Calculations on interstitial B in α-quartz SiO2 (P3221) (net spin 0 μB at charge +3 and 1 μB at charge +2) with DD-r2SCAN (remark: one charge is never the lowest (negative U); an unsure charge correction; one vibration describes it poorly; from an extrapolated curve; such values missed their lab check) yield a Huang–Rhys factor in charge state +2, starting from the geometry of charge state +3 of 74. Calculations on a Si_Hf-Si_Hf pair in monoclinic hafnia (total magnetization (μB): 0 for q = -2, 1 for q = -3, metastable minimum for q = -2) with HISS (remark: a lower electronic state was found; one charge is never the lowest (negative U); the pair isn't bound at some charges; one vibration describes it poorly; such values missed their lab check) yield a Huang–Rhys factor in charge state -2, starting from the geometry of charge state -3 of 56, an effective vibrational quantum ħΩ at charge -2 along the generalized coordinate Q between charge states -2 and -3 of 43 meV and an effective vibrational quantum ħΩ at charge -3 along the generalized coordinate Q between charge states -2 and -3 of 33 meV. Calculations on W_i in corundum (aluminum oxide) (spin magnetic moments of 0 and 1 μB in charge states 0 and -1, respectively) with DFT (r2SCAN) (remark: a lower electronic state was found; one charge is never the lowest (negative U); one vibration describes it poorly; such values missed their lab check) yield a Huang–Rhys factor in charge state 0, starting from the geometry of charge state -1 of 65, an effective vibrational quantum ħΩ at charge 0 along the generalized coordinate Q between charge states 0 and -1 of 42 meV, an effective vibrational quantum ħΩ at charge -1 along the generalized coordinate Q between charge states 0 and -1 of 52 meV and an emission FWHM at 0 K for hole capture in charge state -1 of 0.52 eV.